Simulation summary

1. bixbyite In₂O₃(111) with a bridging hydroxyl coverage of 3.4 OH/nm², reaction O-H* + InEt2(hmds) → O-InEt2* + SiMe3(NHSiMe3) (first ligand exchange; hmds = bis(trimethylsilyl)amido), slab model with a 1.78 nm² lateral cell: rev-vdW-DF2//r2SCAN+rVV10 (remark: r2SCAN+rVV10 missed its lab check on barriers) Ea (relative to the adsorbed state) 0.15 eV, ΔE‡ measured from the infinitely separated reactants -1.43 eV, reverse activation barrier measured from the adsorbed final state 0.19 eV
2. an O vacancy near the interface of amorphous Al2O3 on bixbyite In2O3(001), 1.1 Å into the amorphous Al2O3 from interface 2, at a site bonded to 3 Al + 1 In, Fermi level at the VBM of bixbyite In2O3, against O2 molecules: r2SCAN (remark: one site in one model; a nearby site is lower; a lower state of another sort isn't counted; not converged with the cell's size; a lower structure may be missing; not checked against measurements) ΔEf, charge state +2 -0.46 eV
3. polar orthorhombic hafnium oxide (Pca2₁), point defect N_O, defect charge +1, O site with CN = 3, C1 point symmetry: RPBE at r2SCAN's lattice bond length r(N–O) in the defect centre 1.563 Å
4. amorphous Ga₂O₃, Ga atom (bonded to 4 O; 3.01 Å from the defect) at interstitial H (charge +1; as a hydroxyl; nearest metals Ga at 2.4 Å, Ga at 2.5 Å, Ga at 3.0 Å, Ga at 3.1 Å and Ga at 3.2 Å): LAK on r2SCAN geometries (remark: such values missed their lab check; a learned potential made the glass) ⁷¹Ga C_Q -16.7 MHz
5. low quartz (silica), Zr_Si–Sn_Si pair, charge +1, spin 1/2, about C1 symmetry, nucleus: Sn with 4 O at 1.90 to 2.01 Å, part of the defect, 2.01 Å from the atom with the most spin: PBEsol on HSE06 geometries spin density integrated over the atom's Voronoi cell -0.008 electrons
6. aqueous cleavage of the Si-O bond of SiH2(SiH3)-OH (a cluster model of silicon) by water (helped by H3PO4), with 3 extra explicit water molecules and 1 M etchant, via an associative route: PBE0-D3(BJ)/SMD//B3LYP-D4 (remark: this method missed its lab check; the change with temperature is unreliable) log10 of the pseudo-first-order Eyring rate constant per bond in s⁻¹ at 80 °C and 1 mol/L etchant 2.3, log10 of the pseudo-first-order Eyring rate constant per bond in s⁻¹ at 160 °C and 1 mol/L etchant 2.6
7. SiO2 on Si3N4, Si atom (bonded to 2 O at 1.64 to 1.65 Å, 1 N at 1.70 Å and 1 Si at 2.38 Å; 1.5 Å from the defect's centre; 0.4 Å into the amorphous SiO2 from the interface) at an O vacancy (charge -1; spin moment 1 μB; 0.4 Å into the amorphous SiO2 from the interface) in a stack: r2SCAN ΔSCF on HSE06 geometries (remark: atoms' shifts narrowly missed their lab check; one small model of the interface; the mean of any spin-split line; the carrier is trapped on other atoms nearby; the frozen core made Si's shifts 12% too large in test molecules) change in the same atom's Si 2p binding energy on introducing the defect -1.52 eV
8. amorphous mixed oxide of indium, gallium and zinc in the atomic proportions 10:1:1, O atom (bonded to 2 In and 1 Ga; 2.68 Å from the defect) at interstitial H (charge -1; as H on metal; nearest metals In at 1.8 Å, Zn at 2.7 Å, In at 2.9 Å, In at 3.3 Å and Ga at 3.3 Å): LAK on r2SCAN geometries (remark: such values missed their lab check; a learned potential made the glass; the structure isn't a minimum in HSE06; usually not the lowest form at this charge) ¹⁷O QCC (C_Q) 3.45 MHz
9. fcc Cu Σ5 (001) twist grain boundary containing B, one impurity atom per 0.64 nm²: RPBE (remark: the same calculation in r2SCAN missed its lab check) segregation energy at the most stable site, relative to an interstitial site in bulk Cu (negative = favorable segregation) -1.28 eV
10. β-Si3N4(0001) with 6.0 NH2 and 6.0 NH per nm², adsorbed product of the step N-SiH(NMe2)2* + H → N-Si(NMe2)2* + H2 (earlier: SiH(NMe2)3 binds at N-H and loses NMe2 as HNMe2), coverage 0.67 per nm²: r2SCAN on r2SCAN+rVV10 geometries (remark: the product may have lower forms) adsorbate-induced vacuum level shift relative to the adsorbate-free surface 0.04 eV
11. amorphous Ga-Zn oxide (Ga:Zn = 1:1), Ga atom (neighbours O at 1.79, 1.84, 1.87 and 1.89 Å; nearest metal Zn at 2.80 Å; 6.04 Å from the defect) at an O vacancy holding one H (charge 0; as H on metal; the missing O was bonded to 1 Ga and 3 Zn; nearest metals Zn at 1.7 Å, Zn at 2.0 Å, Ga at 2.2 Å, Zn at 2.7 Å and Zn at 3.0 Å): LAK on r2SCAN geometries (remark: a learned potential made the glass; it may ionize in a larger cell; this form is never the stable one in HSE06) site-projected s spin magnetisation (PAW sphere) 0.004 electrons, l = 1 projected spin population in the atom's PAW augmentation sphere 0.002 electrons, atomic d spin population ρd within the PAW radius 0.000 electrons
12. titanium monosilicide (Pnma), point defect Mo_Ti: PBEsol on r2SCAN geometries (remark: not checked against measurements) defect formation energy of dissolved Mo, chemical potentials fixed by bulk Mo and bulk Ti 1.02 eV
13. interstitial H in amorphous SnO2, mean over samples: HSE06 (relaxed in HSE06) (remark: a learned potential made the glass; not checked against measurements; the RPA puts such levels lower in energy) charge transition level ε(+1/-1) below the CBM using the lowest-energy site of each charge state (-1 state restricted to the hydride) -1.23 eV
14. hexagonal La2O3 (P-3m1), Al on La's site next to interstitial O, charge +1, spin 1/2, about C1 symmetry, nucleus: O with 1 O at 1.34 Å and 5 La at 2.69 to 3.00 Å, 1.34 Å from the atom with the most spin: r2SCAN on HSE06 geometries (remark: in a test radical the isotropic part was over 25% off the all-electron value) a_iso(¹⁷O) -38.7 MHz, A_dip(¹⁷O) (A∥ = A_iso + 2A_dip) -49.8 MHz
15. Si-C bond breaking by OH⁻ in the water-solvated Si(CH₃)(OH)₂-CH₃ cluster model of a low-permittivity organosilicate, with 3 extra explicit water molecules and 1 M etchant, via an associative route: PBE0-D3(BJ)/SMD//B3LYP-D4 (remark: this method missed its lab check; B3LYP-D4 and ωB97M-V disagree, so the saddle may be misplaced) Gibbs free energy barrier at 25 °C (largest rise from the reactants or any preceding minimum) 140.0 kJ/mol, log10 of the pseudo-first-order Eyring rate constant per bond in s⁻¹ at 25 °C and 1 mol/L etchant -11.7
16. zirconium nitride (Fm3̄m), pure shear stress on the (111) plane in the [1̄1̄2] direction: RPBE (remark: not checked against measurements; in r2SCAN an instability sets in before the peak) critical engineering shear strain at the stress peak 21 %